r2SCAN+rVV10 gives tetragonal In4Sb3Se (I4/mmm) a bulk modulus of 60 GPa.
DFT (r2SCAN) gives orthorhombic LaPd6Cu6 (Immm) a bulk modulus of 149 GPa.
r2SCAN+rVV10 predicts that Ca3WO6 (P21/c) has a bulk modulus of 136 GPa.
DFT (r2SCAN) gives La2MgSnO6 (P21/c) a bulk modulus of 148 GPa.
r2SCAN+rVV10 predicts that orthorhombic ordered Sn0.5Ge0.5O2 (Cmmm) has a bulk modulus of 236 GPa.
DFT (r2SCAN) gives rhombohedral Pd3CuGa4 (R3) a bulk modulus of 142 GPa.
r2SCAN+rVV10 predicts that monoclinic ordered CuInSe1.5S0.5 (C2) has a bulk modulus of 67 GPa.
r2SCAN+rVV10 predicts that tetragonal CaCu2O2 (I4_1/amd) has a bulk modulus of 96 GPa.
DFT (r2SCAN) predicts that stage-1 LiC6 has a bulk modulus of 161 GPa.
DFT (r2SCAN) gives tetragonal Ag4HfTe4 (I-42m) a bulk modulus of 38 GPa.
DFT (r2SCAN) gives orthorhombic Sr2Ir2Cu (Immm) a bulk modulus of 89 GPa.
DFT (r2SCAN) predicts that tetragonal Sr3Ga2O6 (I4/mmm) has a bulk modulus of 126 GPa.
r2SCAN+rVV10 predicts that orthorhombic BaO3 (Aea2) has a bulk modulus of 58 GPa.
r2SCAN+rVV10 predicts that orthorhombic Hf2Pt3 (Cmcm) has a bulk modulus of 202 GPa.
r2SCAN+rVV10 gives CdZn4Se4S (Imm2) a bulk modulus of 67 GPa.
r2SCAN+rVV10 gives LaNbSi (P4/nmm) a bulk modulus of 74 GPa.
r2SCAN+rVV10 predicts that hexagonal HfMo2 (P6_3/mmc) has a bulk modulus of 208 GPa.
r2SCAN+U gives TmVO4 (I41/amd) a bulk modulus of 153 GPa.
r2SCAN+U predicts that monoclinic CaFe3Si4O12 (P2_1) has a bulk modulus of 108 GPa.
DFT (r2SCAN) predicts that tetragonal Sr2LuPt7P3 (I-4m2) has a bulk modulus of 150 GPa.
r2SCAN+U gives triclinic Li2NiW2O8 (P-1) a bulk modulus of 126 GPa.
DFT (r2SCAN) predicts that orthorhombic MnNi3Ga (Cmmm) has a bulk modulus of 175 GPa.
DFT (r2SCAN) gives triclinic ordered TiGe0.125Si0.875 (P-1) a bulk modulus of 152 GPa.
DFT (r2SCAN) predicts that triclinic ordered Hf0.25Zr0.75O2 (P-1) has a bulk modulus of 193 GPa.
DFT (r2SCAN) gives corundum-type titanium(III) oxide (R-3c) a bulk modulus of 231 GPa. When it is measured, the bulk modulus is 207.6 GPa (adiabatic).
DFT (r2SCAN) predicts that orthorhombic NdGeSi (Imma) has a bulk modulus of 77 GPa.
DFT (r2SCAN) gives tetragonal SrAg12 (I4/mmm) a bulk modulus of 83 GPa.
DFT (PBEsol) predicts that monoclinic Ag2ZnSnTe3Se (Cm) has a bulk modulus of 49 GPa.
r2SCAN+U gives monoclinic Cr(BF4)F (C2/c) a bulk modulus of 13 GPa.
DFT (r2SCAN) predicts that LiCaBi (Pnma) has a bulk modulus of 34 GPa.
DFT (r2SCAN) predicts that PtAu (P4/mmm) has a bulk modulus of 207 GPa.
DFT (r2SCAN) predicts that monoclinic FePS (P2_1/c) has a bulk modulus of 170 GPa.